Computed values

We ran DFT (PBE) on ordered Hf0.25Zr0.75O2 (No. 121) (under uniaxial strain of +1% in the [001] direction) (remark: doubtful) and found that its harmonic average of the effective mass of holes over crystal directions is 1.305 m0.

When Sr2HfGeO6 (No. 225) is calculated with r2SCAN+rVV10, the harmonic average of the effective mass of holes over crystal directions is 1.176 m0, the VRH shear modulus G is 116.5 GPa, the VRH-averaged elastic modulus E is 290.9 GPa, the C11 is 352.5 GPa and the C12 is 112.7 GPa.

We ran DFT (PBE) on K3SbTe4 (No. 161) and found that its harmonic average of the effective mass of holes over crystal directions is 0.945 m0.

When PbGe3Si2N8 (No. 6) is calculated with DFT (PBE) (remark: doubtful), the harmonic average of the effective mass of holes over crystal directions is 2.542 m0.

When ordered Sc0.25Ga0.75N (No. 6) is calculated with DFT-LDA (remark: doubtful), the harmonic average of the effective mass of holes over crystal directions is 0.525 m0.

We ran DFT-LDA on Mg2ZnO3 (No. 164) (+1.2% (0001) biaxial strain) and found that its harmonic average of the effective mass of holes over crystal directions is 1.087 m0, its strain energy Es is 2.993 meV atom⁻¹ and its mean in-plane stress (negative in compression) is 4.580 GPa.

We ran DFT (PBEsol) on YScAlN3 (Imm2) and found that its harmonic average of the effective mass of holes over crystal directions is 0.412 m0.

When Zn3InGaO6 (No. 160) (+3.6% (0001) biaxial strain) is calculated with DFT-LDA, the harmonic average of the effective mass of holes over crystal directions is 1.104 m0, the strain energy Es is 23.41 meV atom⁻¹ and the mean in-plane stress (negative in compression) is 8.550 GPa.

We ran DFT (PBE) on GeZnO2 (P3m1) (remark: doubtful) and found that its harmonic average of the effective mass of holes over crystal directions is 0.693 m0.

When CsRbMnHgF6 (No. 129) is calculated with PBE+U (remark: doubtful), the harmonic average of the effective mass of holes over crystal directions is 1.138 m0 and the ΔE relative to the F-43m configuration is -1.417 meV atom⁻¹.

We ran DFT (PBE) on Cu2InAlO4 (Imm2) (remark: doubtful) and found that its harmonic average of the effective mass of holes over crystal directions is 3.250 m0.

We ran GLLB-SC on TiSiO4 (No. 109) (+1.5% (100) biaxial strain) and found that its harmonic average of the effective mass of holes over crystal directions is 1.810 m0.

We ran DFT-LDA on GaAlB2N4 (No. 8) (-3% (100) biaxial strain) and found that its harmonic average of the effective mass of holes over crystal directions is 0.757 m0.

When AlBN2 (No. 160) (-2% (0001) biaxial strain) is calculated with TPSS (remark: doubtful), the harmonic average of the effective mass of holes over crystal directions is 0.705 m0.

When YLuO3 (No. 155) is calculated with DFT (PBEsol) (remark: doubtful), the harmonic average of the effective mass of holes over crystal directions is 1.919 m0.

When YSc2In2N5 (R-3m) (+2% uniaxial strain along [1-100], other dimensions held) is calculated with DFT (PBEsol), the harmonic average of the effective mass of holes over crystal directions is 0.418 m0, the strain energy Es is 5.258 meV atom⁻¹ and the uniaxial stress σ (positive in tension) is 6.913 GPa.

We ran r2SCAN meta-GGA on BaCaTi2O6 (No. 123) (under uniaxial strain of +1.6% in the [110] direction) (remark: doubtful) and found that its harmonic average of the effective mass of holes over crystal directions is 1.294 m0.

When beta-Si3N4 (No. 176) (external pressure of 6 GPa) is calculated with optB88-vdW, the harmonic average of the effective mass of holes over crystal directions is 1.006 m0.

When Ba2AlNbO6 (No. 123) is calculated with DFT (PBEsol) (remark: doubtful: the gap is so narrow that the bands may be inverted), the harmonic average of the effective mass of holes over crystal directions is 1.323 m0.

We ran DFT (PBEsol) on BaTiO2S (No. 123) and found that its harmonic average of the effective mass of holes over crystal directions is 0.575 m0.

When CeOS (No. 216) is calculated with DFT (PBEsol), the harmonic average of the effective mass of holes over crystal directions is 1.178 m0.

When MgSiO3 (No. 161) (-2.4% (0001) biaxial strain) is calculated with RPBE, the harmonic average of the effective mass of holes over crystal directions is 1.732 m0.

When MgCu2TiO4 (C2/m) is calculated with DFT (PBE) (remark: doubtful), the harmonic average of the effective mass of holes over crystal directions is 1.177 m0.

We ran mBJ on ordered Sc0.5Al0.5N (No. 160) (+1.5% (10-10) biaxial strain) (remark: doubtful: the k-points may have missed a band edge, or a crossing of bands) and found that its harmonic average of the effective mass of holes over crystal directions is 2.463 m0.

We ran DFT-LDA on Ga3AlP3As (Cm) (+1.5% biaxial strain in the (001) plane) and found that its harmonic average of the effective mass of holes over crystal directions is 0.199 m0, its strain energy Es is 4.563 meV atom⁻¹ and its mean in-plane stress (negative in compression) is 2.334 GPa.

We ran DFT (PBEsol) on alpha-quartz-type AlPO4 (under uniaxial strain of +1.5% in the [11-20] direction) (remark: doubtful) and found that its harmonic average of the effective mass of holes over crystal directions is 4.044 m0.

When ordered W0.25Mo0.75S2 (No. 187) (under uniaxial strain of -1.5% in the [11-20] direction) is calculated with DFT-LDA, the harmonic average of the effective mass of holes over crystal directions is 0.749 m0.

When a sheet of BiSb5Se3Te6 is calculated with revPBE+D3(BJ), the harmonic average of the effective mass of holes over crystal directions is 0.390 m0.

We ran DFT (PBEsol) on Fe2Si3 (No. 116) (remark: doubtful: the gap is so narrow that the bands may be inverted) and found that its harmonic average of the effective mass of holes over crystal directions is 0.550 m0.

When Na2MoO4 (Fd-3m) is calculated with DFT (PBEsol), the harmonic average of the effective mass of holes over crystal directions is 6.270 m0.

We ran optB88-vdW on LiLu4GaS8 (No. 216) (remark: doubtful: the gap is so narrow that the bands may be inverted) and found that its harmonic average of the effective mass of holes over crystal directions is 0.443 m0.

When ScAlO3 (R3m) (+2% uniaxial strain along [11-20]) is calculated with DFT (PBEsol), the harmonic average of the effective mass of holes over crystal directions is 0.879 m0, the strain energy Es is 2.555 meV atom⁻¹ and the uniaxial stress σ (positive in tension) is 4.018 GPa.